LiPN2 in I-42d
functional: r²SCAN
bulk modulus K: 145 GPa